When an isolated neutral Pd–Sb atom pair (lowest electronic state found, spin-unrestricted) is calculated with scalar-relativistic PBE0 (remark: unlike r2SCAN's), the number of excess majority-spin electrons at a distance of 0.5 Å is 3 and the number of excess majority-spin electrons at a distance of 1.2 Å is 1.
We ran HSE06 on r²SCAN geometries on an O atom (bonded to 2 In and 2 Zn; 3.31 Å from the defect) at an O vacancy holding one H (charge -1; as H on metal; the missing O was bonded to 1 In, 2 Ga and 1 Zn; nearest metals Ga at 1.3 Å, In at 1.7 Å, Zn at 2.7 Å, Ga at 3.1 Å and Zn at 3.3 Å) in amorphous 2:1:3 indium-gallium-zinc oxide (remark: such values missed their lab check; a learned potential made the glass; metals trap two of the electrons, and in HSE06 such forms are almost never as stable as charge +1; the sign means little, as η is near 1) and found that its ¹⁷O quadrupolar coupling constant C_Q is -2.58 MHz.